Simulation summary

Formula & Symmetry & Functional & Remark & Energy of mixing ΔE$_{mix}$ (reference states: CsCaHF$_2$ and CsCaHCl$_2$, both in space group P4/mmm) [meV/atom] \\
\hline
Cs$_2$Ca$_2$H$_2$Cl$_3$F & Fmmm & hybrid DFT (HSE06) & doubtful: the cell and its end members may not have kept one structure & 25.26 \\